Q: What does r2SCAN+rVV10//rev-vdW-DF2 give for dmap adsorbed on Al/Ni-terminated NiAl(110) precovered with 6.4 O per nm² (0.94 nm² cell, dmap: 1-dimethylamino-2-propoxide) (remark: the same calculation in rev-vdW-DF2 missed its lab check on clean surfaces; the search may have missed a lower arrangement of the layer)?
A: The energy of formation from CH$_{4}$(g), H$_{2}$O(g), NH$_{3}$(g) and H$_{2}$(g) is 2.66 eV and the change in adsorbate binding energy from the clean surface (positive = weakened, negative = strengthened) is -0.74 eV.

Task: estimate the LAK on r2SCAN geometries result for an O atom (bonded to 1 In and 2 Ga; 3.97 Å from the defect) at an O vacancy holding two H (charge 0; as two H on metals; the missing O was bonded to 4 In; nearest metals In at 2.1 Å, In at 2.2 Å, In at 2.4 Å, In at 2.6 Å and In at 3.8 Å) in amorphous 3:1:1 indium-gallium-zinc oxide (remark: such values missed their lab check; a learned potential made the glass; the structure isn't a minimum in HSE06).
Answer: ¹⁷O quadrupole coupling C_Q (eQV_zz/h) 4.32 MHz

Q: What does LAK on r2SCAN geometries give for a Ga atom (bonded to 4 O; to 5 O without the defect; 2.07 Å from the defect) at an O vacancy with two H 2.2 and 4.7 Å away (charge +2; as one H on metal and a hydroxyl; the missing O was bonded to 2 In, 1 Ga and 1 Zn; the metals nearest to the vacant site are Zn at 2.0 Å, Ga at 2.1 Å, In at 2.5 Å, In at 2.9 Å and Ga at 3.2 Å) in amorphous In-Ga-Zn oxide (In:Ga:Zn = 1:2:1) (remark: such values missed their lab check; a learned potential made the glass)?
A: The ⁷¹Ga quadrupole coupling C_Q (eQV_zz/h) is 13.7 MHz.

Q: What does r2SCAN+rVV10 give for a free-standing (010) film of 6 cation layers cut from polar orthorhombic (Pca21) HfO2 (polar axis c, 2×1 cell, bare, doped with 2 La for Hf and 1 O vacancy per 53 Å² cell, dopants in the middle layers) (remark: not checked against measurements; includes the doped film's leaving its phase)?
A: The E$_{sol}$ (from h-La$_{2}$O$_{3}$, releasing m-HfO$_{2}$) is -0.424 eV per La.

Q: What does binary-encounter-Bethe (BEB) theory on G0W0 levels//ωB97X-D3(BJ) give for gaseous MoI4 (name: molybdenum tetraiodide) (remark: not checked against measurements)?
A: The total electron impact ionisation cross-section at 10 eV is 0.616 Å², the total electron impact ionisation cross-section at 12 eV is 3.35 Å², the total electron impact ionisation cross-section at 15 eV is 9.09 Å², the total electron impact ionisation cross-section at 20 eV is 16.0 Å², the total electron impact ionisation cross-section at 30 eV is 23.7 Å² and the total electron impact ionisation cross-section at 50 eV is 27.7 Å².

Q: What does r2SCAN on r2SCAN+rVV10 geometries give for a surface Si atom (bonded to 3 N, and to N of the adsorbate; 0.2 Å below the adsorbate-free surface's top heavy atom; one of 2 alike) beside reacted HfCp(NMe2)3 (split into C11H22HfN3 (on N and Si) and H (on N)) on clean β-Si$_{3}$N$_{4}$(0001) surface (coverage 0.67 per nm²) (remark: the surface is metastable, as it has a lower form; other products may be lower)?
A: The atoms-in-molecules (AIM) charge on Si in the ground state is 3.04 e, the Bader atomic charge q(Si) in the core-hole final state, hole charge counted is 2.92 e and the full span of initial-state Si 2p3/2 XPS shifts within the set of like atoms (highest − lowest) is 0.09 eV.

Q: What does PBEsol on HSE06 geometries give for In substituting for Hf adjacent to Ti substituting for Hf in monoclinic hafnium dioxide (P2$_{1}$/c) (charge 0, spin 1/2, about C1 symmetry, nucleus: O with 1 Ti at 1.89 Å and 2 Hf at 2.15 to 2.19 Å, 2.59 Å from the atom with the most spin) (remark: a lower, rearranged state exists)?
A: The a$_{iso}$(¹⁷O) is -9.78 MHz, the anisotropic part b of the ¹⁷O hyperfine interaction (A∥ = a$_{iso}$ + 2b) is -17.0 MHz, the electric quadrupole interaction constant eQV_zz/h of O-17 is -1.81 MHz and the net spin within the atom's Voronoi cell is 0.111 electrons.

Q: What does LAK with a full core hole on r2SCAN geometries give for an O atom (neighbours Zn at 1.95 Å (which has 4 O), Zn at 1.99 Å (4 O), Zn at 2.01 Å (4 O), Zn at 2.11 Å (4 O)) in amorphous 1:3:6 indium-gallium-zinc oxide (defect-free, quenched sample 6, 1 eV broadening, energy scale calibrated to ZnO's measured peak) (remark: such values missed their lab check; a learned potential made the glass)?
A: The E$_{peak}$ (O K-edge XAS, peak 5 of 5) is 546.5 eV.

Task: estimate the DFT-HSE06 result for Li substituting for Ga adjacent to a Li interstitial defect in α-gallium mononitride (charge 0, spin 1/2, about Cs symmetry, nucleus: Ga with 4 N at 1.93 to 1.96 Å, 1.94 Å from the atom with the most spin).
Answer: ⁶⁹Ga quadrupolar coupling constant C$_{Q}$ 16.0 MHz, asymmetry parameter η 0.22, net spin within the atom's Voronoi cell -0.008 electrons, s-projected spin magnetization within the atom's PAW sphere -0.005 electrons, N$_{p}$↑ − N$_{p}$↓ in the atom's PAW sphere -0.012 electrons and d-projected spin magnetization within the atom's PAW sphere 0.007 electrons

Q: What does G0W0 from r2SCAN + r2SCAN relaxation energies give for Sb on Mg's site in MgAl2O4 spinel (Fd-3m) (remark: an unsure finite-size correction; the host's gap may be too narrow; not converged with the cell's size; not checked against measurements)?
A: The (3+/2+) CTL above the VBM is 2.98 eV.

Task: estimate the DFT-r2SCAN result for C on Se's site in zinc-blende ZnSe (F-43m) (charge -2).
Answer: onsite force constant Φ$_{ii}$ of the carbon atom along any direction 16.6 eV/Å²

Task: estimate the ωB97X-D3(BJ) result for the gas-phase protonolysis TS for PtF$_{6}$ + CH$_{3}$OH → Pt(CH$_{3}$O)F$_{5}$ + HF (triplet path, step 2 of 2).
Answer: H-F internuclear distance for the bond formed in going from reactants to products 0.95 Å and Mayer bond order of the H–F bond formed in the reaction 0.89

Q: What does harmonic transition-state theory on RPBE//rev-vdW-DF2 give for the dissociation of adsorbed HCOOH into adsorbed CHOH and O on Ru(10$\bar{1}$5) with 1.8 preadsorbed ethylbenzene molecules per nm² (1.69 nm² cell, PhEt: ethylbenzene) (remark: any barrier to entering the layer is left out)?
A: The log10 of the reactive uptake coefficient at 300 °C, excluding site blocking by the layer is -9.6.

Task: estimate the r2SCAN+rVV10//rev-vdW-DF2 result for the step (CH3)2NNH2* → N(CH3)2* + NH2* on the (111) surface of iridium precovered with 1.9 (Cp) per nm² (1.61 nm² cell) (remark: the same calculation in rev-vdW-DF2 missed its lab check on clean surfaces' barriers; the layer has a lower arrangement that the search missed; the clean surface's cell may differ in width).
Answer: TS energy shift, covered minus clean surface, gas-referenced 0.54 eV

Q: What does rev-vdW-DF2//r2SCAN+rVV10 give for the reaction Zr(NMe2)3* + F* + Ga(NMe2)3(g) → Zr(NMe2)4* + GaF(NMe2)2(g) at a top Zr atom (originally bonded to 6 F) on amorphous ZrF$_{4}$ (1.39 nm² cell) (remark: not checked against measurements; a state may be metastable; one site of one small amorphous model)?
A: The ligand-uptake reaction energy is 1.31 eV.

Task: estimate the r2SCAN+rVV10 result for the band of the antisymmetric deformation of CH3 bonded to Si (4 modes per cell) at the reacting site before the step O-H* + O-SiMe2(NMe2)* → (O)2SiMe2* + HNMe2 (earlier: SiMe2(NMe2)2 binds at O-H and loses NMe2 as HNMe2) on a-InGaZnO$_{4}$ terminated by OH at an areal density of 6.9 nm⁻² (1.2 nm² cell) (remark: such values missed their lab check in r2SCAN+rVV10; one small patch, and a learned potential made the glass).
Answer: intensity-weighted mean harmonic frequency 1442 cm-1 and harmonic frequency with H replaced by D 1039 cm-1

Q: What does HSE06 on r2SCAN geometries give for F-43m BAs containing 5.7×10²⁰ cm⁻³ of Mg_B defects (1.56% of B sites) (periodic array of neutral dopants, at the undoped r2SCAN lattice, no spin-orbit coupling) (remark: this method missed its lab check; the mass is rough, as the band is strongly mixed)?
A: The m*$_{opt}$ (holes) is 0.421 m_0 and the unscreened plasma frequency is 1.37 eV.

Q: What does DD-RSH-CAM give for In substituting for Mg in ordered Mg$_{0.5}$Zn$_{0.5}$O (Pmc2$_{1}$) (an ordered alloy) (remark: a lower state may be missing; a charge may not be stable; a further charge may be stable; this method missed its lab check)?
A: The lowest stable charge state is -1 e.

Q: What does r2SCAN ΔSCF on r2SCAN+rVV10 geometries give for an Al atom (bonded to H and 2 C, and to N of the surface) of intact adsorbed AlHMe2 on pristine TiN(100) (coverage 0.86 per nm²) (remark: not checked against measurements)?
A: The core-level Al 2p3/2 binding-energy shift (relative to Al bonded to H and 2 C in gaseous AlHMe2, after adding the adsorbate-free surface's work function) is -3.46 eV, the initial-state part of the Al 2p3/2 shift (relative to Al bonded to H and 2 C in gaseous AlHMe2, after adding the adsorbate-free surface's work function) is -0.84 eV and the final-state (screening) part of the Al 2p3/2 shift (relative to Al bonded to H and 2 C in gaseous AlHMe2, after adding the adsorbate-free surface's work function) is -2.62 eV.

Task: estimate the rev-vdW-DF2//r2SCAN+rVV10 result for the reaction Hf(CH3)3* + F* + CH4(g) → Hf(CH3)4* + HF(g) at a top Hf atom (originally bonded to 6 F) on HfF4(-111) (1.78 nm² cell) (remark: not checked against measurements).
Answer: ligand-uptake reaction energy 3.11 eV

Task: estimate the DFT-r2SCAN result for a vacancy of Te next to interstitial H in ZnTe (F-43m) (charge +1, C2v symmetry, local vibrational mode: the 3rd highest of 4 found about its light atoms, a bend or wag of H across its bonds to Zn and Zn).
Answer: H→D isotope shift of the defect's harmonic vibrational frequency -177.7 cm-1 and ν(H)/ν(D) (harmonic, H → D at the defect) 1.410

Q: What does r2SCAN on HSE06 geometries give for P substituting for Si adjacent to Ti substituting for Hf in hafnium(IV) silicate (I4$_{1}$/amd) (charge -2, spin 1/2, about C1 symmetry)?
A: The net unpaired spin on all hafnium atoms combined is 0.01 electrons, the net unpaired spin on all oxygen atoms combined is 0.06 electrons, the net unpaired spin on all phosphorus atoms combined is 0.00 electrons, the net unpaired spin on all silicon atoms combined is 0.00 electrons and the net unpaired spin on all titanium atoms combined is 0.92 electrons.

Task: estimate the ωB97M-V/SMD//B3LYP-D4 result for the second transition state in the aqueous cleavage of the Hf-O bond of Hf(OSiH$_{3}$)$_{2}$(OH)-OSiH$_{3}$ (a cluster model of Hf silicate) by HCl (3 further explicit waters, etchant at 1 mol/L, its parts already together, a path on which the metal first binds the new group; at this point: 2 H transfers).
Answer: WBI(Hf–O_leaving) 0.43, IAO-derived charge of the hafnium center 1.61 e and IAO charge on the leaving O -0.92 e

Q: What does r2SCAN on HSE06 geometries give for Sb substituting for Ga in monoclinic gallia (charge +1, spin 1/2, on the Ga site with 6 O at a mean 2.00 Å, about Cs symmetry, nucleus: Ga with 4 O at 1.82 to 1.86 Å, 3.37 Å from the atom with the most spin, mean of 2 alike) (remark: this charge is never the stable one; the isotropic part lacks core polarization; in a test radical the isotropic part was over 25% off the all-electron value)?
A: The gallium-69 contact hyperfine constant is 53.2 MHz and the b(⁶⁹Ga) (axial hf term, A∥ = a + 2b) is 1.83 MHz.

Q: What does rev-vdW-DF2 give for gaseous W(C5H5)(allyl)(CO)2 (from the crystal with space group P21/c, 8 formula units per primitive cell, hypothetical packing copied from the Cr analogue, an ordered model of a disordered crystal)?
A: The magnitude of the molecular dipole is 5.24 D and the mean W–C bond distance is 2.260 Å.

Q: What does PBEsol on HSE06 geometries give for Cd on Ga's site next to Mg on Ga's site in zinc-blende GaP (F-43m) (charge -1, spin 1/2, about Cs symmetry, nucleus: P with 3 Ga at 2.33 to 2.35 Å and 1 Cd at 2.52 Å, 3.92 Å from the atom with the most spin)?
A: The net spin within the atom's Voronoi cell is 0.109 electrons.

Task: estimate the DFT-PBEsol result for a single In adatom on Si(100)-(2×1), with one Cl on each dimer atom (remark: the same calculation in r2SCAN+rVV10 missed its lab check on barriers).
Answer: lowest-barrier direction's hop activation energy 0.444 eV and hopping diffusion barrier E$_{hop}$ along the next-easiest direction after the easiest 0.444 eV

Task: estimate the DFT-r2SCAN result for (10$\bar{1}$0) cleavage through a layer of interstitial Ni in aluminium nitride (P6$_{3}$mc) (wurtzite structure, 1.62 Ni per nm² or 1 per 4 primitive cells of the plane, neutral cell, cut between atomic planes 1.79 Å apart, with Al and N outermost on both sides) (remark: on a k-mesh that may miss the band edges).
Answer: calculated E$_{g}$ (rigid opening δ = 0.25 Å) 2.24 eV, calculated E$_{g}$ (rigid opening δ = 0.45 Å) 2.08 eV, calculated E$_{g}$ (rigid opening δ = 0.65 Å) 1.94 eV, calculated E$_{g}$ (rigid opening δ = 0.9 Å) 1.80 eV, calculated E$_{g}$ (rigid opening δ = 1.4 Å) 1.57 eV and calculated E$_{g}$ (rigid opening δ = 2.2 Å) 1.10 eV

Q: What does DD-RSH-CAM + a hydrogenic model with r2SCAN's band mass give for a Li interstitial defect in ordered GeSe$_{0.25}$S$_{0.75}$ (P$\bar{1}$) (an ordered alloy) (remark: a lower state may be missing; this method missed its lab check)?
A: The (+/0) CTL above the VBM is 1.54 eV and the (+/0) CTL below the CBM is 0.03 eV.

Task: estimate the rev-vdW-DF2 result for H_ad on acac/Rh(211) with an acac areal density of 2.2 nm⁻² (1.78 nm² cell, acac: acetylacetonate) (remark: this method missed its lab check on clean surfaces; the clean surface's cell may differ in width).
Answer: change in adsorbate binding energy from the clean surface (positive = weakened, negative = strengthened) 0.14 eV

Task: estimate the r2SCAN + transition-state theory with a kT/h prefactor result for an O dangling bond (one Si neighbour) near the interface of SiO$_{2}$ on Si-matched strained Si$_{0.5}$Ge$_{0.5}$(001) (5.3 Å into the amorphous SiO2 from interface 1, total charge 0, reaction: O-H + H′2 → O-H′ + HH′) (remark: one path at one site in one model; the reactants have a lower arrangement; the same calculation in HSE06 missed its lab check).
Answer: order of magnitude, log10(k/s⁻¹), of the forward rate with zero-point vibrational energy correction at 125 °C -21.1 and order of magnitude, log10(k/s⁻¹), of the forward rate with zero-point vibrational energy correction at 400 °C -7.0

Q: What does HISS give for the Ge dangling bond backed by Ge_2O, with added SH, in the interface region of HfO$_{2}$ on a Ge(001) substrate (0.3 Å into the Ge from interface 2, the lower (001) face of Ge against HfO2) (remark: one site in one model; the site was built around H, so may be tight; a lower structure may be missing; the passivant also bonds to other atoms; not checked against measurements)?
A: The binding energy relative to the gas-phase SH radical (positive when bound), Fermi energy at the VBM of Ge is 2.03 eV.